First-principles data

## orthorhombic antipolar HfO$_2$ (space group No. 61, Pbca) containing calcium on 3.12% and tungsten on 3.12% of its cation sites, fully relaxed Hf$_{30}$CaWO$_{64}$ supercell, one special quasi-random structure
r2SCAN+rVV10 results
effective coordination number of Ca: 6.8
average bond distance of Ca to its bonded neighbors: 2.296 Å
effective coordination number of Hf: 6.8
average bond distance of Hf to its bonded neighbors: 2.132 Å
effective coordination number of W: 6.6
average bond distance of W to its bonded neighbors: 1.982 Å